Calculated properties

Q: What does PBEsol give for the (101) surface of CaSc4Zn5 (space group P4/mmm) (9.9 Å film)?
A: The E_vac − E_F is 3.47 eV.

Task: estimate the BEEF-vdW result for a Se_{Al} center in beta-dialuminium titanium pentaoxide (substituted fraction x = 1/12).
Answer: net μ_spin per cell 0.999 Bohr magnetons and largest on-site spin moment 0.392 Bohr magnetons

Task: estimate the r2SCAN+SOC result for LaIr2GaGe (space group P4/nmm).
Answer: density of states within about 0.4 eV of the Fermi energy 0.532 states/eV per atom

Task: estimate the PBEsol result for a neutral V_{Sc} center in Sc2Cu2Bi (space group P4/mbm) (calculated in a cell of 30 atoms).
Answer: density of states within about 0.4 eV of the Fermi energy 0.623 states/eV per atom

Q: What does r2SCAN+D3(BJ) give for Bi3Sb3O3AsS5 (space group Cm) (widely separated impurity pair) (remark: doubtful: the cells may differ in a second way, such as a distortion that only some of them made, so their differences needn't come from the stated change)?
A: The pair interaction energy (negative = attractive) is 1.072 eV.

Task: estimate the LDA result for a neutral Ti vacancy (12-fold site) in Ti5Co (space group P63/mmc) (36-atom cell) (remark: doubtful: the average over energy may be far from the value at the Fermi level itself, and can even change the other way).
Answer: density of states within about 0.4 eV of the Fermi energy 1.264 states/eV per atom

Q: What does r2SCAN+rVV10 give for a Pd_{Ni} center in Ca2NiN2 (space group I4/mmm) (substituted fraction x = 1/6) (remark: doubtful)?
A: The net μ_spin per cell is 0.000 Bohr magnetons.

Q: What does PBEsol give for ZrCoSi (space group P4/nmm)?
A: The computed E_gap is 0.00 eV.

Task: estimate the HISS result for a 2D form of Mo2SSe2Te (space group Cm) (3L).
Answer: computed E_gap 1.39 eV

Task: estimate the LDA result for Fe3B2 (space group P4/mbm) (remark: doubtful: it includes the strain energy of another functional's geometry).
Answer: ΔH_f -0.39 eV atom⁻¹

Q: What does PET-OMat-S (machine-learned potential) give for a (100) slab of ordered PbS0.75Se0.25 (space group P2_1/m) (7.9 Å thick)?
A: The specific surface energy is 0.30 J m⁻².

Task: estimate the HSE06 result for Ba2AuO2Br (space group R-3m).
Answer: computed E_gap 3.55 eV

Task: estimate the r2SCAN result for a (10-10) slab of Au2Cu3In (space group P-62m) (17.0 Å thick) (remark: doubtful: the cells may differ in a second way, such as a distortion that only some of them made, so their differences needn't come from the stated change).
Answer: specific surface energy 0.88 J m⁻²

Q: What does BEEF-vdW give for a Se_{Al} center in yttrium monoaluminate (space group Pnma) (substituted fraction x = 1/8)?
A: The net μ_spin per cell is 1 Bohr magnetons and the largest on-site spin moment is 0.443 Bohr magnetons.

Q: What does PBEsol give for Nb4NiAs (space group P4/mcc)?
A: The second-order elastic constant C33 is 332.9 GPa, the second-order elastic constant C44 is 101.2 GPa, the Voigt-Reuss-Hill Poisson ratio ν_VRH is 0.290, the polycrystalline longitudinal sound velocity is 6.151 km s⁻¹, the aggregate shear-wave velocity V_S is 3.343 km s⁻¹ and the elastic Debye temperature θ_D is 441.2 K.

Q: What does HSE12s give for the (100) surface of Ta5Co (space group C2/m) (9.6 Å film) (remark: doubtful)?
A: The E_vac − E_F is 4.07 eV.

Task: estimate the r2SCAN+SOC result for SrIn5 (space group P6/mmm).
Answer: volume per atom 27.7 Å^3/atom

Q: What does PBEsol give for Sr2BiI (space group R-3m)?
A: The lowest optical-branch frequency at the BZ center (negative for an imaginary mode) is 49.26 cm-1.

Q: What does PBEsol give for a (010) slab of Ti4CoAl3 (space group Cm) (4.5 Å thick)?
A: The specific surface energy is 1.94 J m⁻².

Task: estimate the PBEsol result for Pb substituting for Ni in δ-Al3Ni2 (space group P-3m1) (1 in 12).
Answer: cell length a 4.069 Å, unit-cell edge length c 4.934 Å, ⟨d_NN⟩ (dopant site, 11-fold coordination) 2.775 Å and volumetric strain based on volume per atom 4.926 %

Task: estimate the PBEsol result for a (10-10) slab of RhCo (space group P-3m1) (4.5 Å thick).
Answer: E_vac − E_F 4.88 eV

Task: estimate the r2SCAN+D3(BJ) result for a 2D form of CaSn2S5 (space group Pmmn) (layer count 1).
Answer: ionization potential 6.55 eV

Task: estimate the r2SCAN result for a (001) slab of WTiO4 (space group P2_1) (15.2 Å thick).
Answer: average nearest-neighbor distance 1.932 Å, slab thickness between the outermost nuclei 17.27 Å and shortest interatomic distance 1.696 Å

Q: What does HSE06 give for a slab model of the (100) surface of Ti2PtNi2 (around 10 Å in thickness, indices relative to the ordered structure's axes)?
A: The computed E_gap is 0.00 eV.

Task: estimate the r2SCAN result for a neutral V_{Mg} center (next to 3 Se and 1 Te) in MgCd2SeTe2 (space group P3m1) (calculated in a cell of 36 atoms).
Answer: mean outward displacement of first-shell atoms from the defect site 0.053 Å and largest atomic shift in the host crystal 0.369 Å

Q: What does PBEsol give for CaIrGa4 (space group Pmma)?
A: The elastic Debye temperature θ_D is 312.0 K.

Q: What does BLYP give for a neutral H_{i} center in TiIrAl3 (space group Pm-3m) (30-atom simulation cell, with respect to the elemental phases) (remark: doubtful: it includes the strain energy of another functional's geometry)?
A: The defect formation energy is 1.03 eV.

Task: estimate the HSE06+D3(BJ) result for a Cl_{S} center (site 1 of 4) in TaSn3S8 (space group P2/m) (substituted fraction x = 1/16).
Answer: density of states within about 0.4 eV of the Fermi energy 0.231 states/eV per atom

Q: What does HSE03 give for a (010) slab of Ca2MgO3 (space group Immm) (11.6 Å thick)?
A: The computed E_gap is 3.99 eV.

Q: What does PBEsol give for a neutral Si_{Co} center in Hf3Co4Si4 (space group Immm) (33-atom simulation cell, with respect to the elemental phases)?
A: The defect formation energy is 0.56 eV.

Task: estimate the TM result for a Sb_{S} center (4-fold site) in MgTa2S4 (space group Imm2) (substituted fraction x = 1/20) (remark: doubtful: it includes the strain energy of another functional's geometry).
Answer: substitution energy E_sub 3.06 eV

Q: What does r2SCAN give for a (110) slab of YZrZn2 (space group P4/mmm) (9.6 Å thick)?
A: The E_vac − E_F is 3.52 eV.